Calculated properties

Formula  Symmetry  Case  Functional  Remark  Result
baddeleyite-type hafnium oxide  -  carbon–magnesium complex (C_{O}–Mg_{Hf}), charge +1, spin 1/2, on the O site with 3 Hf at a mean 2.08 Å, about C1 symmetry, nucleus: O with 3 Hf at 2.08 to 2.23 Å and 1 Mg at 2.10 Å, 3.12 Å from the atom with the most spin  r²SCAN on HSE06 geometries  in a test radical the isotropic part was over 25% off the all-electron value  isotropic hyperfine parameter a for ¹⁷O -15.0 MHz; uniaxial hyperfine constant b of the oxygen-17 nucleus (A∥ = a + 2b) -3.50 MHz
α-alumina  -  carbon–zinc complex (C_{Al}–Zn_{Al}), charge +2, spin 1, about C1 symmetry, nucleus: O with 4 Al at 1.88 to 2.05 Å, 4.48 Å from the atom with the most spin  DD-PBE0 on HSE06 geometries  -  isotropic hyperfine parameter a for ¹⁷O -14.2 MHz; uniaxial hyperfine constant b of the oxygen-17 nucleus (A∥ = a + 2b) -13.4 MHz; spin density integrated over the atom's Voronoi cell 0.152 electrons
monoclinic zirconia  -  chlorine–fluorine complex (Cl_{O}–F_{i}), charge +1, spin 1/2, on the O site with 3 Zr at a mean 2.09 Å, about C1 symmetry, nucleus: O with 3 Zr at 2.18 to 2.37 Å and 1 Cl at 2.21 Å, with the most spin  HSE06 hybrid DFT  this charge is never the stable one  isotropic hyperfine parameter a for ¹⁷O -54.2 MHz; uniaxial hyperfine constant b of the oxygen-17 nucleus (A∥ = a + 2b) -107 MHz; ¹⁷O quadrupolar coupling constant CQ -10.3 MHz; quadrupolar asymmetry parameter ηQ 0.18; spin density integrated over the atom's Voronoi cell 0.667 electrons; PAW-sphere s spin population of the atom 0.011 electrons
ordered Hf0.5Zr0.5O2  Pc  gallium–lanthanum complex (Ga_{Hf}–La_{Hf}), polar orthorhombic phase, Hf and Zr in alternate (001) planes, charge -1, spin 1/2, about C1 symmetry, nucleus: O with 1 Ga at 1.93 Å, 1 O at 2.09 Å, 1 Zr at 2.13 Å and 1 La at 2.44 Å, 2.09 Å from the atom with the most spin  DD-PBE0 on HSE06 geometries  this charge is never the stable one  isotropic hyperfine parameter a for ¹⁷O -70.2 MHz; uniaxial hyperfine constant b of the oxygen-17 nucleus (A∥ = a + 2b) -70.7 MHz; spin density integrated over the atom's Voronoi cell 0.435 electrons
zircon-type hafnium silicate  -  silicon vacancy (V_{Si}), charge +2, spin 2, about Cs symmetry, nucleus: O with 1 Si at 1.63 Å and 2 Hf at 2.13 to 2.32 Å, 2.2 Å from the atom with the most spin  DD-PBE0 on HSE06 geometries  a lower, rearranged state exists; the state is in doubt  isotropic hyperfine parameter a for ¹⁷O -20.4 MHz; uniaxial hyperfine constant b of the oxygen-17 nucleus (A∥ = a + 2b) -4.17 MHz; spin density integrated over the atom's Voronoi cell 0.100 electrons